Q: What does PBEsol ΔSCF on r2SCAN+rVV10 geometries give for a surface Ni atom (bonded to 4 Si, and to Xe of the adsorbate; 0.1 Å above the adsorbate-free surface's top heavy atom) beside reacted XeF2 (split into Xe (on Ni) and 2 × F (on Si)) on bare NiSi(010), in the setting Pnma, whose b is the shortest axis (coverage 0.89 per nm²) (remark: its lab check passed, but had no case like this; the thin slab distorts; the surface is metastable, as it has a lower form; other products may be lower)?
A: The ΔBE(Ni 2p3/2) vs. the substrate peak is -0.85 eV.